| compound | case | theory | remark | result |
|---|---|---|---|---|
| non-crystalline InGaZnO4 formed by cooling at 270 kelvin per picosecond | O atom (bonded to 1 In and 2 Zn; 2.09 Å from the defect) at an O vacancy holding two H (charge 0; as two H on metals; the missing O was bonded to 1 In, 1 Ga and 2 Zn; nearest metals Ga at 1.9 Å, Zn at 2.1 Å, Zn at 3.1 Å, In at 3.3 Å and In at 3.4 Å) | HSE06 on r2SCAN geometries | such values missed their lab check; a learned potential made the glass; includes a lasting rearrangement of the glass | ¹⁷O quadrupole coupling constant (C_Q) -4.93 MHz |
| gaseous TiH2Cl2 | name: dichlorodihydridotitanium | ωB97M-V//ωB97X-D3(BJ) | - | Ti 3d weight in the excess-electron MO of the relaxed anion 89 %; Cl 3p weight in the excess-electron MO of the relaxed anion 5 %; weight of the relaxed anion's excess-electron orbital outside the span of the occupied free-atom shells 6 %; r.m.s. radius of the attached electron's orbital in the geometry-optimised anion 1.1 Å |
| p(2×2)-O/Ir(111) (0.25 ML, fcc hollow) | C atom (in C4H12NSi; bonded to 3 H and N; one of 2 alike) of reacted SiMe3(NMe2) (split into C4H12NSi (on Ir and O) and CH3 (on O)), coverage 0.98 per nm² | r2SCAN+rVV10 | other products may be lower | bonded C–H distance 1.09 Å; bonded C–N distance 1.49 Å; height along the surface normal, measured from the adsorbate-free slab's topmost heavy atom 1.7 Å |
| fcc nickel | Y at a substitutional site (Y_Ni) | DFT-PBEsol | the same calculation in RPBE missed its lab check | isotropic elastic dipole (positive for lattice expansion) 18.0 eV |
| an O vacancy with added N near the interface of amorphous HfO2 on amorphous In3GaZn2O8 | 6.4 Å into the amorphous In3GaZn2O8 from interface 1 | DFT-HSE06 | one site in one model | net magnetic moment (spin only) in charge state +1 0.00 μB; shortest bond length of the N atom, to O, charge state +1 1.507 Å; partial charge of the nitrogen atom from intrinsic atomic orbitals, charge state +1 -0.70 e |
| a-InGaZnO (In:Ga:Zn = 10:1:1) | In atom (bonded to 5 O at 2.10 to 2.22 Å), defect-free, quenched sample 1 | HSE06 on r2SCAN geometries | such values missed their lab check, which had only other elements; a learned potential made the glass | ¹¹⁵In quadrupole coupling C_Q (eQV_zz/h) -126 MHz |
| amorphous SiO2 with 4.1 OH per nm² | reaction O-H* + Ru(chd)(CO)3 → O-Ru(CO)3(chd·H)* (Ru(chd)(CO)3 = tricarbonyl(1,3-cyclohexadiene)ruthenium) at a full inhibitor layer of bis(dimethylamino)dimethylsilane (bound by SiMe2(NMe2)2 + H* → SiC4H12N* + C2H7N; 2.1 per nm²), 1.45 nm² cell | rev-vdW-DF2//r2SCAN+rVV10 | not checked against measurements; from a constrained structure, not a true saddle; one patch of a glass that a learned potential made; the slab has a lower form | transition-state level, with the zero of energy at the separated reactants 4.02 eV; ΔE‡ (from the adsorbed state) 4.70 eV; TS energy on the inhibited surface relative to that on the uninhibited surface, each at its best site 4.06 eV |
| 0.5 ML O(3-fold hollow)/Mo(110)-(2×1) | O atom (bonded to C, and to 2 Mo of the surface; O-C 1.19 Å, O-surface Mo 2.40 to 2.56 Å) of intact adsorbed Mo(CO)6, coverage 0.89 per nm² | r2SCAN ΔSCF on r2SCAN+rVV10 geometries | not checked against measurements; at best metastable, as a reacted form is lower | O 1s binding energy plus the adsorbate-free surface's work function, minus the 1s binding energy of O bonded to C in gaseous hexacarbonylmolybdenum -2.02 eV; initial-state part of the O 1s shift (relative to O bonded to C in gaseous hexacarbonylmolybdenum, after adding the adsorbate-free surface's work function) 0.41 eV; final-state (screening) part of the O 1s shift (relative to O bonded to C in gaseous hexacarbonylmolybdenum, after adding the adsorbate-free surface's work function) -2.43 eV |